HISS predicts that the (010) Hf2Se3 surface (P21/m) (film 7.3 angstroms in thickness) (remark: doubtful: it includes the strain energy of another functional's geometry) has a surface energy γ of 0.79 J/m².
vdW-DF2 predicts that a zirconium atom occupying a tantalum lattice site in Ti3TaIn2C2 (P3m1) (1-in-4 replacement) has a D(E) averaged from about 0.4 eV below to about 0.4 eV above E_F of 0.407 states/eV per atom.
r²SCAN predicts that the (001) V surface (Fd-3m) (film 6.3 angstroms in thickness) has an E_vac − E_F of 3.40 eV. In experiments on V (bcc, Im-3m), the work function is 4.11 eV (photoelectric).
r²SCAN predicts that Pb3Sn2Se2Te3 (C2/m) has an average volume per atom of 31.6 Å3/atom.